hydrogenated a-SiCN containing 39 atom % H (Si36N22C28H54 supercell), reaction Si-CH3 + CH3OH → Si-OCH3 + CH4 of one molecule with one Si-CH3 bond, minimum from a search over such bonds; r2SCAN+rVV10 (remark: barely checked against measurements; the glass is a bond-switching model; probably about 0.2 eV too low, to judge by coupled cluster on molecules); TS energy (relative to the isolated molecule and bare glass) 1.21 eV
bare Ru(0001) surface, reaction [C4H9S]* + SiH3(NiPr2) → NiPr2* + [C4H9S]SiH3 (SiH3(NiPr2) = (diisopropylamino)silane) at a full inhibitor layer of butanethiol (bound by BuSH → C4H9S* + ½ H2; 5.7 per nm²), less one molecule per cell,, 1.57 nm² surface unit cell; optB88-vdW//r2SCAN+rVV10 (remark: not checked against measurements; from a constrained structure, not a true saddle); transition-state energy relative to the separated reactants 3.04 eV; ΔE‡ (from the adsorbed state) 3.80 eV
amorphous InGaZnO4 network, reaction Zn-O + H2O → Zn-OH + H-O of one molecule with one Zn-O bond, single site picked for low TS energy, d(Zn–O) = 1.97 Å, attacked Zn coordination 4 O, leaving O coordination 2 Zn + 2 In, angles to the bond at that O = 84°, 113°, 166°; PBE0-D3(BJ) on r2SCAN+rVV10 geometries (remark: barely checked against measurements; a learned potential made the glass; other bonds change too; probably about 0.2 eV too low, to judge by coupled cluster on molecules; the search is unsure in glasses with a metal; the attacked bond doesn't fully break); TS energy (relative to the isolated molecule and bare glass) -0.02 eV
amorphous SiO2 with 4.1 OH per nm², reaction O-H* + RuO4 → O-RuO3(OH)* at a full inhibitor layer of CF3COOH (bound by CF3COOH + OH* → C2O2F3* + H2O; 3.4 per nm²), less one molecule per cell,, 1.45 nm² cell; HSE06-D3(BJ)//r2SCAN+rVV10 (remark: not checked against measurements; one patch of a glass that a learned potential made; the slab has a lower form); transition-state energy relative to the separated reactants 0.94 eV; ΔE‡ (from the adsorbed state) 1.44 eV; increase in TS energy caused by the inhibitor, relative to the uninhibited surface, each at its best site 0.13 eV; E(adsorbed products) − E(separated reactants) 0.76 eV
amorphous Si3N4 with 4.3×10¹⁴ cm⁻² NH2 and 4.3×10¹⁴ cm⁻² NH, reaction N-H* + MoO2Cl2 → N-MoO2Cl* + HCl at a full inhibitor layer of hexafluoroacetylacetone (enol) (bound by Hhfac + NH2* → C5HO2F6* + NH3; 1.7 per nm²), less one molecule per cell,, 1.16 nm² surface unit cell; HSE06-D3(BJ)//r2SCAN+rVV10 (remark: not checked against measurements; from a constrained structure, not a true saddle; its edge-sharing tetrahedra may be unusually reactive; one patch of a glass that a learned potential made; the slab has a lower form); transition-state energy relative to the separated reactants -0.35 eV; ΔE‡ (from the adsorbed state) 1.02 eV
amorphous HfO2 surface with an OH density of 6.7 nm⁻², reaction O-H* + Hf(NEtMe)4 → O-Hf(NEtMe)3* + HNEtMe (Hf(NEtMe)4 = tetrakis(ethylmethylamido)hafnium) at a full inhibitor layer of butanethiol (bound by BuSH + OH* → C4H9S* + H2O; 3.3 per nm²), 1.19 nm² surface unit cell; ωB97M-V//r2SCAN+rVV10 (remark: not checked against measurements; from a constrained structure, not a true saddle; one patch of a glass that a learned potential made); transition-state energy relative to the separated reactants 0.55 eV; ΔE‡ (from the adsorbed state) 1.54 eV; increase in TS energy caused by the inhibitor, relative to the uninhibited surface, each at its best site 2.80 eV
amorphous Al2O3 surface with an OH density of 7.2 nm⁻², reaction OH* + HCOOH → O2CH* + H2O, 1.11 nm² surface unit cell; ωB97M-V//r2SCAN+rVV10 (remark: r2SCAN+rVV10 missed its lab check on barriers; one patch of a glass that a learned potential made; the slab has a lower form); transition-state energy relative to the separated reactants -1.16 eV; largest barrier from a minimum on the path itself 0.16 eV
Si(100)-(2×1) with H-Si-Si-H surface dimers (one H per dimer atom), reaction Si-H* + Ru(EtCp)2 → Si-Ru(EtCp)* + EtCpH (Ru(EtCp)2 = bis(ethylcyclopentadienyl)ruthenium) at a full inhibitor layer of butylphosphonic acid (bound by BuPO3H2 + H* → PC4H10O3* + H2; 5.1 per nm²), 1.18 nm² surface unit cell; rev-vdW-DF2//r2SCAN+rVV10 (remark: not checked against measurements; a surface atom is drawn up, over an unknown barrier; from a constrained structure, not a true saddle; its electronic state is in doubt; other bonds change too); transition-state energy relative to the separated reactants 5.39 eV; ΔE‡ (from the adsorbed state) 5.95 eV
bare Mo(110) surface, reaction [C4H10N]* + MoCl5 → Cl* + [C4H10N]MoCl4 at a full inhibitor layer of butylamine (bound by BuNH2 → C4H10N* + ½ H2; 5.9 per nm²), 1.54 nm² surface unit cell; optB88-vdW//r2SCAN+rVV10 (remark: not checked against measurements; the top may be a constrained point on the way into the layer); transition-state energy relative to the separated reactants 1.13 eV
TiN (100), bare, reaction RuO4 → RuO3* + O* at a full inhibitor layer of isopropanol (bound by iPrOH → C3H7O* + ½ H2; 5.0 per nm²), less one molecule per cell,, 1.78 nm² surface unit cell; optB88-vdW//r2SCAN+rVV10 (remark: not checked against measurements; from a constrained structure, not a true saddle; its electronic state is in doubt); transition-state energy relative to the separated reactants -7.16 eV; increase in TS energy caused by the inhibitor, relative to the uninhibited surface, each at its best site -1.09 eV
bare W(110), reaction Hf(NMe2)4 → C8H23HfN4* + H* (by C-H scission; Hf(NMe2)4 = tetrakis(dimethylamido)hafnium) at a full inhibitor layer of chlorotrimethylsilane (bound by SiMe3Cl → SiC3H9* + Cl*; 2.0 per nm²), less one molecule per cell,, 1.48 nm² cell; r2SCAN+rVV10 (remark: not checked against measurements; an unconfirmed saddle; the inhibitors move aside, over an unknown barrier); transition-state energy relative to the separated reactants -2.01 eV; ΔE‡ (from the adsorbed state) 0.41 eV; increase in TS energy caused by the inhibitor, relative to the uninhibited surface, each at its best site 1.61 eV
Si32P4O74 supercell representing PSG with Si/P = 8, reaction P-O + HCl → P-Cl + H-O of one molecule with one P-O bond, attack on P in one PO4 unit, breaking a representative 1.57 Å bond to the O that bridges 1 P and 1 Si at 122°; r2SCAN on r2SCAN+rVV10 geometries (remark: barely checked against measurements; the glass is a bond-switching model; probably about 0.2 eV too low, to judge by coupled cluster on molecules); TS energy (relative to the isolated molecule and bare glass) 2.44 eV; activation energy relative to the molecule's lowest-energy state next to the bond 2.64 eV
amorphous SiN:H containing 20 at.% hydrogen (modeled as Si44N62H26), reaction Si-N + HF → Si-F + H-N of one molecule with one Si-N bond, single typical site: bond length 1.8 Å, Si under attack with 4 N neighbors, departing N with 3 Si neighbors and angles to the bond of 113° and 140°; PBE0-D3(BJ) on r2SCAN+rVV10 geometries (remark: barely checked against measurements; the glass is a bond-switching model; probably about 0.2 eV too low, to judge by coupled cluster on molecules; the attacked bond doesn't fully break; a higher saddle may lie on the way); TS energy (relative to the isolated molecule and bare glass) 1.10 eV; activation energy relative to the molecule's lowest-energy state next to the bond 1.29 eV
amorphous Si2N2O with 1.7 NH2, 3.4 OH and 3.4 NH per nm², reaction N-H* + MoCl5 → N-MoCl4* + HCl at a full inhibitor layer of (dimethylamino)trimethylsilane (bound by SiMe3(NMe2) + H* → SiC3H9* + C2H7N; 2.5 per nm²), less one molecule per cell,, 1.18 nm² cell; HSE06-D3(BJ)//r2SCAN+rVV10 (remark: not checked against measurements; its edge-sharing tetrahedra may be unusually reactive; one patch of a glass that a learned potential made; the slab has a lower form); transition-state energy relative to the separated reactants 0.16 eV; increase in TS energy caused by the inhibitor, relative to the uninhibited surface, each at its best site 0.83 eV; E(adsorbed products) − E(separated reactants) -0.43 eV; energy of the separated products relative to the separated reactants -0.19 eV
bare Cu(111), reaction AlMe2(OiPr) → C5H12AlO* + H* (by C-H scission; AlMe2(OiPr) = isopropoxodimethylaluminium) at a full inhibitor layer of acetic acid (bound by AcOH → C2H3O2* + ½ H2; 6.7 per nm²), less one molecule per cell,, 1.48 nm² cell; r2SCAN+rVV10 (remark: not checked against measurements; the inhibitors move aside, over an unknown barrier); transition-state energy relative to the separated reactants 0.20 eV; ΔE‡ (from the adsorbed state) 1.56 eV; increase in TS energy caused by the inhibitor, relative to the uninhibited surface, each at its best site 0.94 eV; E(adsorbed products) − E(separated reactants) -1.14 eV
amorphous TiO2 surface with an OH density of 4.1 nm⁻², reaction O-[C3H9Si]* + Ru(EtCp)2 → O-Ru(EtCp)* + [C3H9Si]EtCp (Ru(EtCp)2 = bis(ethylcyclopentadienyl)ruthenium) at a full inhibitor layer of (dimethylamino)trimethylsilane (bound by SiMe3(NMe2) + H* → SiC3H9* + C2H7N; 3.4 per nm²), 1.46 nm² surface unit cell; r2SCAN+rVV10 (remark: not checked against measurements; a higher saddle may lie on the way; one patch of a glass that a learned potential made); transition-state energy relative to the separated reactants 3.33 eV; ΔE‡ (from the adsorbed state) 4.07 eV
hydroxylated monoclinic ZrO2 (-111) surface with a bridging OH density of 4.5 nm⁻², reaction O-H* + MoO2Cl2 → O-MoO2Cl* + HCl at a full inhibitor layer of acetylacetone (enol) (bound by Hacac + OH* → C5H7O2* + H2O; 3.0 per nm²), 1.33 nm² surface unit cell; ωB97M-V//r2SCAN+rVV10 (remark: not checked against measurements); transition-state energy relative to the separated reactants 0.33 eV; ΔE‡ (from the adsorbed state) 1.27 eV; increase in TS energy caused by the inhibitor, relative to the uninhibited surface, each at its best site 2.48 eV; E(adsorbed products) − E(separated reactants) -0.58 eV; energy of the separated products relative to the separated reactants -0.12 eV